clean GaP(001)-2×4 with mixed dimers, reaction InCH3(g) → InCH3* (adsorption of a growth species), lateral cell size 2.36 nm²
functional: r2SCAN+rVV10
remark: a bond of the slab itself opens; charges from the smooth valence density
Bader charge of the adsorbed In atom: 0.58 e
Bader charge of the adsorbed C atom: -0.33 e